At the r2SCAN level, substitutional gallium next to hydrogen in an interstitial position (Ga(Si)–H(i)) in diamond cubic Si [Fd-3m, no. 227] (charge 0, Cs symmetry, atom: the defect's H, with 1 Si and 1 Ga as neighbours) shows a Si-H-Ga angle of 163 °.